Computed values

LDA gives a Ti_Cr^{0} center in Cr1 N1 Ti1 (P4/nmm, No. 129) (24-site supercell, all Δμ = 0 relative to the elemental phases) (remark: doubtful: it includes the strain energy of another functional's geometry) a defect formation energy of -0.4 eV.
r²SCAN+rVV10 gives a neutral Ni interstitial in Y2Ir3NiAl4 (P-4m2) (30-atom cell, from the pure elements) (remark: doubtful: it includes the strain energy of another functional's geometry) a defect formation energy of 1.0 eV.
PBEsol gives a v_Se^{0} center in Li2 Mn1 Se4 Sn1 (I-4, No. 82) (32-site supercell, all Δμ = 0 relative to the elemental phases) a defect formation energy of 1.8 eV.
PET-OMat-S (machine-learned potential) gives a H_i^{0} center in As1 Be1 H1 Sr1 (P3m1, No. 156) (36-site supercell, all Δμ = 0 relative to the elemental phases) a defect formation energy of 1.0 eV.
OFR2 gives an Ag_V^{0} center in Ag1 Al2 V1 (P4/mmm, No. 123) (32-site supercell, all Δμ = 0 relative to the elemental phases) (remark: doubtful: it includes the strain energy of another functional's geometry) a defect formation energy of 1.0 eV.
MS-B86bl predicts that a C_i^{0} center in Hf5 N6 Zr1 (Cm, No. 8) (36-site supercell, all Δμ = 0 relative to the elemental phases) (remark: doubtful: it includes the strain energy of another functional's geometry) has a defect formation energy of 4.7 eV.
OFR2 predicts that a v_Y^{0} center (next to 12 Mg and 4 Y) in Ca1 Mg8 Y3 (P3m1, No. 156) (36-site supercell, all Δμ = 0 relative to the elemental phases) (remark: doubtful: it includes the strain energy of another functional's geometry) has a defect formation energy of 2.0 eV.
r2SCAN predicts that a Ti_Ni^{0} center (site 2 of 3) in Ni3 Pt4 Si8 Ti1 (Pm, No. 6) (32-site supercell, all Δμ = 0 relative to the elemental phases) has a defect formation energy of 0.0 eV.
r²SCAN+D3(BJ) predicts that a Sn_Cd^{0} center in Cd1 K2 Sn1 (Cmcm, No. 63) (32-site supercell, all Δμ = 0 relative to the elemental phases) has a defect formation energy of 0.5 eV.
MS1 predicts that a v_Pt^{0} center (next to 11 Pt and 1 Sb) in Pt8 Sb1 (I4/mmm, No. 139) (antimony-rich, 27 atoms/cell) (remark: doubtful: it includes the strain energy of another functional's geometry) has a defect formation energy of 0.9 eV.
r2SCAN predicts that a v_Ti^{0} center in O1 Ti1 Zr3 (Pm-3m, No. 221) (35-site supercell, all Δμ = 0 relative to the elemental phases) has a defect formation energy of 2.6 eV.
r²SCAN+SOC predicts that a Te_i^{0} center in ordered ZnSe0.6Te0.4 (R3m, No. 160) (40-site supercell, all Δμ = 0 relative to the elemental phases) (remark: doubtful: it includes the strain energy of another functional's geometry) has a defect formation energy of 3.0 eV.
HSE06 gives a neutral V-on-Ti antisite in Ti2VAu (P42/mmc) (32-atom cell, from the pure elements) (remark: doubtful: it includes the strain energy of another functional's geometry) a defect formation energy of 0.4 eV.
r2SCAN predicts that a neutral C interstitial in BaIr (P63/mmc) (32-atom cell, Ba-rich) (remark: doubtful) has a defect formation energy of 0.9 eV.
r²SCAN+SOC predicts that a Tl_Sc^{0} center in B1 Sc3 Tl1 (Pm-3m, No. 221) (35-site supercell, all Δμ = 0 relative to the elemental phases) (remark: doubtful: it includes the strain energy of another functional's geometry) has a defect formation energy of 1.1 eV.
r²SCAN+SOC gives a neutral Ti interstitial in ZrTiCSe (P63mc) (32-atom cell, from the pure elements) a defect formation energy of 4.4 eV.